1. UNCl in P4/nmm, (100) face, film 11.4 angstroms in thickness: PBEsol+SOC net spin moment 0.54 μB/atom